r2SCAN+rVV10 predicts that Cs₃PS₃ in R3m has a mass per unit volume of 3.82 g/cm3 and a cohesion energy of 3.31 eV per atom.

r2SCAN meta-GGA predicts that Sr2NbN3 in C2/c has a mass per unit volume of 4.85 g/cm3, an E_hull (compound itself excluded from the hull) of -203 meV atom⁻¹ and a cohesion energy of 5.36 eV per atom.